Calculated properties

Compound; Space group; Case; Theory; N(E) within ~0.4 eV of EF [states/eV per atom]
Au; Im-3m; Sn substituting for Au, 1 in 54; TM; 0.313
NiAs-type SnCu; P63/mmc; Pd substituting for Sn, 12.5% Pd; r²SCAN-L; 0.368